First-principles data

When Sr₆ZrO₈ [Fm3̄m, cubic] is calculated with rSCAN, the computed band gap Eg is 4.26 eV.
When a sheet of TiMnSe4 [C2/m] (1 layer) is calculated with DFT-HSE06, the computed band gap Eg is 0.00 eV.
We ran HSE03 on a (001)-oriented surface of Sc₂TiO₅ [Cmcm, orthorhombic] (5.0 Å thick) and found that its computed band gap Eg is 4.32 eV.
When BaRa₂Al₃Si₃H₃ [R3, rhombohedral] is calculated with HLE17, the computed band gap Eg is 1.30 eV.
We ran DFT-HSE06 on a slab model of the (001) surface of sodium metathioantimonite (thickness ~11 Å, Tl replacing the outermost Na atoms) and found that its computed band gap Eg is 0.73 eV.
When Ba3CaRu4O12 [Amm2] is calculated with DFT-HSE06, the computed band gap Eg is 0.00 eV.
We ran DFT-HSE06 on In₄GaAs₂N₃ [C2/m, monoclinic] and found that its computed band gap Eg is 0.00 eV.
When a (101̄0)-oriented surface of Y₃Pt₂AgIn₃ [P6̄2m, hexagonal] (6.7 Å thick) is calculated with DFT (LDA), the computed band gap Eg is 0.00 eV.